First-principles data

- LuB2C [Pbam]: r2SCAN+rVV10 atomic volume 10.0 Å³ per atom